Calculated properties

Compound  Symmetry  measured  Method  Remark  Result
CoAl3O6  P2  -  HSE06  -  calculated min. direct gap 4.45 eV
Be₃CdSe₄  Pna2₁  -  HSE06  -  calculated min. direct gap 3.70 eV
indium tantalate  I4₁md  -  r2SCANh  -  calculated min. direct gap 4.21 eV; crystal density 8.15 g/cm^3
TaHfLuO₆  Pc  -  HSE06  -  calculated min. direct gap 5.16 eV; crystal density 9.78 g/cm^3; energy relative to the most stable decomposition products 46 meV/atom
Sn₃Al₂Ir₃Os₃Ta₅Li₂  C2  -  r2SCAN  -  calculated min. direct gap 0.73 eV
Ga₃O₃N  R-3m  -  HSE06  -  calculated min. direct gap 3.39 eV; calculated E_g^SOC 3.39 eV
Sr2PdSe  R-3m  -  HSE06  -  calculated min. direct gap 0.89 eV; calculated E_g^SOC 0.85 eV
RbBiO3  R-3  -  HSE06  -  calculated min. direct gap 2.82 eV; crystal density 6.21 g/cm^3
Y₂Ge₃O₉  P6₃/m  -  HSE06  -  calculated min. direct gap 5.49 eV
vanadium dioxide  P4/nmm  VO2 (P21/c): density = 4.68 g/cm³  HSE06  -  calculated min. direct gap 4.20 eV; crystal density 3.04 g/cm^3; energy relative to the most stable decomposition products 86 meV/atom
Mg₂CaAs₂  P-3m1  -  HSE06  -  calculated min. direct gap 2.42 eV
copper chromite  I4₁/amd  -  r2SCAN+U  -  calculated min. direct gap 0.68 eV
CaGeB₂O₆  R-3  -  HSE06  -  calculated min. direct gap 6.95 eV
MgTlLiNaSbSe₄  R3m  -  HSE06  -  calculated min. direct gap 1.01 eV
Si₁₅C₁₇  Pm  -  r2SCAN  -  calculated min. direct gap 2.39 eV
strontium selenite  Pnma  -  HSE06  -  calculated min. direct gap 5.76 eV
Co₂Nd₂SrSi₃O₁₂  I4₁/acd  -  r2SCAN+U  4f levels left out  calculated min. direct gap 2.94 eV
gallium fluoride  Cmcm  GaF3 (R-3c): band gap = 9.8 eV  HSE06  -  calculated min. direct gap 7.73 eV
Cs2AgVSe4  Fddd  -  HSE06  -  calculated min. direct gap 2.23 eV; calculated E_g^SOC 1.99 eV
MnCaSiO₅  C2/c  -  HSE06  -  calculated min. direct gap 3.42 eV
Hf₃MgAg₂Se₈  R-3m  -  HSE06  -  calculated min. direct gap 1.05 eV; calculated E_g^SOC 0.90 eV; crystal density 6.62 g/cm^3; energy relative to the most stable decomposition products 22 meV/atom
Ba2Pt2O5  P21/m  -  r2SCAN+U  -  calculated min. direct gap 1.23 eV
γ-copper(I) bromide  -  band gap = 2.91 eV (zinc blende, 300 K)  r2SCAN  -  calculated min. direct gap 0.89 eV
Hg(NO3)2  P42/nmc  -  HSE06  -  calculated min. direct gap 3.98 eV; calculated E_g^SOC 3.92 eV